Calculated properties

Crystal  Symmetry  Case  Theory  Magnetic ions' share of the states at the poorer edge of the gap by DMFT, taken as 0 if there is no gap or a wide band sets it [%]
Li5Hf3Ti4Te14  P-3m1  double counting: fixed, bands: r2scan, kelvin: 600  r2SCAN+DMFT at 600 K with a fixed double counting  0.00